DFT results

Compound & Symmetry & Case & Method & Remark & Result \\
\hline
monolayer Ga$_{2}$SSe$_{2}$ in the α-In$_{2}$Se$_{3}$ structure with atomic sequence Se–Ga–S–Ga–Se from bottom to top & - & homogeneous polarization reversal with the lattice held fixed & r²SCAN & not checked against measurements & ferroelectric switching barrier 8.78 meV per 5-atom cell \\
C on Si's site with added H near the interface of SiO2 on Si0.75Ge0.25(001) strained to Si & - & 3.5 Å from interface 1 on the Si$_{0.75}$Ge$_{0.25}$ side & r²SCAN & one site in one model; not checked against measurements & hydrogen binding energy (positive when bound, relative to the free atom) for a charge-conserving reaction at q = 0 2.19 eV; binding energy of H in the p-type limit (E$_{F}$ at the Si$_{0.75}$Ge$_{0.25}$ VBM, free-atom reference, positive if bound) 2.19 eV; E$_{bind}$(H) (isolated-atom reference, exothermic positive, E$_{F}$ at midgap of Si$_{0.75}$Ge$_{0.25}$) 2.19 eV; energy released on binding a free H atom with the Fermi level at the bottom of the Si$_{0.75}$Ge$_{0.25}$ conduction band 2.38 eV \\
monoclinic hafnium dioxide & - & (La$_{Hf}$ + Zr$_{Hf}$) complex, charge +1, spin 1, about C1 symmetry, nucleus: O with 2 Hf at 2.05 to 2.11 Å, 1 O at 2.10 Å and 1 La at 2.34 Å, 3.36 Å from the atom with the most spin & PBEsol on HSE06 geometries & - & ¹⁷O hyperfine coupling (A$_{xx}$ + A$_{yy}$ + A$_{zz}$)/3 -17.6 MHz; uniaxial hyperfine constant b of the oxygen-17 nucleus (A∥ = a + 2b) -33.6 MHz; quadrupolar coupling constant χ of oxygen-17 -6.30 MHz; Voronoi atomic spin population ρ 0.418 electrons \\
trinickel silicide & Pm$\bar{3}$m & He trapped at a vacancy of Si, He coordinated by 12 Ni & RPBE on rescaled r2SCAN geometries & not checked against measurements & interstitial He–vacancy binding energy without zero-point correction (positive = attractive) 3.39 eV; vacancy trap binding energy for the helium interstitial (attraction positive, r2SCAN ZPVE included) 3.42 eV \\